ZrB2 (space group P6/mmm), zirconium diffusion via vacancies, self-diffusion, element-rich limits from the pure elements or the onset of spontaneous vacancy formation, other compounds neglected; optB86b-vdW on r2SCAN geometries (remark: the same calculation in r2SCAN missed its lab check; may not be converged with the cell's size; diffusion in real samples may be far faster); Q with thermal equilibrium vacancies (Zr-rich limit): 11.46 eV; Q with thermal equilibrium vacancies (B-rich limit): 8.30 eV
hydroxylated monoclinic ZrO2(-111), with 4.5 bridging OH per nm², surface Zr atom (bonded to 6 O, and to O of the adsorbate; 1.6 Å below the adsorbate-free surface's top heavy atom) beside reacted BuPO3H2 (split into C4H10O3P (on Zr) and H (on O)), coverage 0.75 per nm²; PBEsol ΔSCF on r2SCAN+rVV10 geometries (remark: its lab check passed, but had no case like this; other products may be lower; less sure for a transition metal in a compound); zirconium 3d5/2 core-electron binding energy shift (ΔCEBE) from the same level in the substrate: -0.21 eV
3C-SiC (space group F-43m), Ir on Si's site, with the pure elements as reservoirs; rev-vdW-DF2 with HSE06 band edges (remark: not checked against measurements); defect formation enthalpy with the Fermi energy at midgap: 3.88 eV; lowest-formation-energy charge state at midgap: 1 e
O-site N in amorphous In-Ga mixed oxide ([In]:[Ga] = 1:1), O site originally coordinated by Ga (1.83 Å) and two In (2.11 and 2.16 Å); HSE06 (relaxed in HSE06) (remark: a learned potential made the glass; not checked against measurements, and a related check on crystals missed; one site in one model); Ec − ε(+1/0): 0.87 eV; Ec − ε(0/-1): 0.77 eV; ε(+1/-1) − Ev: 1.81 eV; ε(+1/0) − Ev: 1.76 eV; ε(0/-1) − Ev: 1.86 eV
anatase TiO2 with 1 Hf for Ti in 8 formula units, (101) film at -2% biaxial strain, space group Cm; r2SCAN+rVV10 (remark: not checked against measurements); O-projected weight of the valence band edge: 0.97; proportion of the conduction band edge derived from titanium states: 0.97
hydroxylated w-ZnO(0001) with a bridging OH coverage of 5.6 nm⁻², surface O atom (bonded to 3 Zn, and to In of the adsorbate; 0.1 Å below the adsorbate-free surface's top heavy atom) beside the adsorbed product of the step O-H* + InMe3 → O-InMe2* + CH4, surface concentration Γ = 0.92 nm⁻²; PBEsol ΔSCF on r2SCAN+rVV10 geometries (remark: its lab check passed, but had no case like this; the slab has an unscreened polarization field; the slab's own field lowers the top's lines by roughly 0.2 eV against the substrate's; the product may have lower forms); binding energy Eb of the oxygen 1s level with respect to the vacuum level of the surface without adsorbates (calibrated to one measured line): 532.66 eV; oxygen 1s core-electron binding energy shift (ΔCEBE) from the same level in the substrate: -0.87 eV
rock salt AlN with In on 50% of the cation sites, stress-free, one quasi-random Al24In24N48 cell; HSE06 on r2SCAN+rVV10 geometries (remark: not checked against measurements); VBM position with the wurtzite VBM as zero, anion-aligned: 0.49 eV; conduction-band offset relative to the wurtzite phase, aligned at the anions: 0.80 eV
gaseous NEt, name: ethylnitrene; ωB97M-V//ωB97X-D3(BJ); N 2p character of the orbital vacated on vertical ionization: 76 %; C 2p character of the orbital vacated on vertical ionization: 15 %; H 1s character of the orbital vacated on vertical ionization: 7 %; rms radius of the hole orbital for vertical ionization: 1.4 Å
Ni5Al3 (space group Cmmm), point defect Al_i, one Ni displaced off-site, axes chosen so that a < b; PBEsol + dilute-defect thermodynamics (remark: not checked against measurements; may not be converged with the cell's size; may depend on the cell's size); low-temperature effective formation energy at exact stoichiometry: 4.05 eV
(2×1) Si(100) with H on every dimer atom, one each, etch step (*Si)2SiF2 + HF(g) → (*Si)SiF3 + *SiH (HF breaking the Si-Si back bond; once the site has reacted with 1 HF), lateral cell area of 1.18 nm²; r2SCAN+rVV10; ΔZPE of activation from the adsorbed state: -0.14 eV; ΔZPE‡ (separated reactants → TS): -0.07 eV; ZPVE correction to the adsorption energy before reaction: 0.06 eV; ZPE correction to the reaction energy (separated reactants → product): 0.03 eV
NaCl-type GaN with 4.17% Ca and 4.17% Hf substitution on the cation sublattice, fully relaxed Ga44Ca2Hf2N48 supercell, one special quasi-random structure; HSE06 on r2SCAN+rVV10 geometries (remark: the same calculation in r2SCAN+rVV10 missed its lab check); ΔE vs. wurtzite (B4): 802.4 meV per formula unit
gaseous WCp2H2, name: bis(cyclopentadienyl)dihydridotungsten; binary-encounter-Bethe (BEB) theory on Hartree-Fock orbitals with an ωB97M-V threshold (remark: not checked against measurements; Hartree-Fock's electronic state may differ from DFT's); peak electron-impact total ionization cross section (TICS): 28.6 Å²; peak position of the electron-impact ionization cross section: 70 eV
amorphous indium gallium zinc oxide with an atomic ratio of In:Ga:Zn = 3:2:1, O atom (bonded to 1 In, 2 Ga and 1 Zn; 3.64 Å from the defect) at interstitial H (charge -1; as a hydroxyl; nearest metals Zn at 2.6 Å, Ga at 2.6 Å, In at 2.8 Å, Ga at 2.9 Å and Zn at 3.3 Å); HSE06 on r2SCAN geometries (remark: such values missed their lab check; a learned potential made the glass; metals trap two of the electrons, and in HSE06 such forms are almost never as stable as charge +1; includes a lasting rearrangement of the glass); nuclear quadrupole coupling constant C_Q of ¹⁷O: 3.16 MHz
InGaZnO4 quenched into the amorphous state at 3 K ps⁻¹, O atom (bonded to 2 In, 1 Ga and 1 Zn at 1.86 to 2.30 Å), defect-free, melt-quenched sample 7; r2SCAN with semicore states (remark: such values missed their lab check; a learned potential made the glass); nuclear quadrupole coupling constant C_Q of ¹⁷O: -2.14 MHz
amorphous indium gallium zinc oxide with an atomic ratio of In:Ga:Zn = 3:1:2, Zn atom (neighbours O at 1.96, 1.97 and 1.99 Å; H at 1.70 Å; nearest metal Ga at 2.98 Å; 1.7 Å from the defect) at an O vacancy holding two H (charge +2; as one H on metal and a hydroxyl; the missing O was bonded to 1 In, 1 Ga and 2 Zn; nearest metals Zn at 1.7 Å, Ga at 2.0 Å, Zn at 2.1 Å, In at 3.0 Å and Ga at 3.4 Å); HSE06 ΔSCF on r2SCAN geometries (remark: not checked against measurements; a learned potential made the glass; includes a lasting rearrangement of the glass; without the cell's charged background, about 0.2 eV higher per unit of positive charge); ΔBE(Zn 2p) relative to the Zn mean in the defect-free film: 0.63 eV
formation of neutral [Cu(H3SiO4)(OH)(H2O)3] plus H2O and H⁺ from the [Cu(H3SiO4)(H2O)5]⁺ cation in water, ligand, in any protonation state: silicate; ωB97M-V/C-PCM//B3LYP-D4 with no outer waters and a literature proton hydration energy (remark: the same calculation in ωB97M-V/SMD missed its lab check); pK_a at 25 °C: 5.8